DFT-PBEsol gives the NaCl-type barium selenide(001) surface (6.6 Å film) a calculated direct gap Eg,dir of 1.972 eV. In experiments on bulk BaSe (NaCl type, Fm-3m), the smallest direct gap is 3.66 eV (single crystal, 2 K, direct gap at X point). HSE06@PBE predicts that the Cd3SeTe2(010) surface (space group #44) (20.2 Å film) has a calculated direct gap Eg,dir of 1.535 eV. DFT-HSE06 gives the Al5As3PSb(11-20) surface (space group #160) (4.0 Å film) a calculated direct gap Eg,dir of 2.661 eV. HSEsol gives AsGeSe (space group #52) a calculated direct gap Eg,dir of 1.989 eV. HSE06@PBE predicts that the chalcopyrite MgP2Sn(110) surface (4.2 Å film) has a calculated direct gap Eg,dir of 2.263 eV. DFT-HSE06 predicts that the (11-20) surface of ilmenite-type MgSnO3 (space group R-3) (10.6 Å film) has a calculated direct gap Eg,dir of 2.871 eV. PBE+D3(BJ) gives the Ge5Sn(010) surface (space group #44) (18.5 Å film, hydrogen-capped) (remark: doubtful: the gap is so narrow that the bands may be crossed or inverted) a calculated direct gap Eg,dir of 0.252 eV. DFT-HSE06 gives C2SiTi (space group #186) a calculated direct gap Eg,dir of 2.032 eV.